First-principles data

[transition-state theory on RPBE with r2SCAN+rVV10's prefactor] one Ir atom adsorbed on the Mo(110) slab with an applied equibiaxial tensile strain of 1.5% (remark: not checked against measurements): per-path rate constant for hopping in the lowest-barrier direction at 25 °C = 1.2 s⁻¹, per-path rate constant for hopping in the lowest-barrier direction at 100 °C = 310 s⁻¹, per-path rate constant for hopping in the lowest-barrier direction at 250 °C = 170000 s⁻¹, per-path rate constant for hopping in the lowest-barrier direction at 400 °C = 5.6e+06 s⁻¹
[transition-state theory on RPBE with r2SCAN+rVV10's prefactor] homoepitaxial Cu adatom on Cu(100) under 3% biaxial compressive strain (remark: not checked against measurements): per-path rate constant for hopping in the lowest-barrier direction at 25 °C = 110000 s⁻¹, per-path rate constant for hopping in the lowest-barrier direction at 100 °C = 3.5e+06 s⁻¹, per-path rate constant for hopping in the lowest-barrier direction at 250 °C = 1.8e+08 s⁻¹, per-path rate constant for hopping in the lowest-barrier direction at 400 °C = 1.6e+09 s⁻¹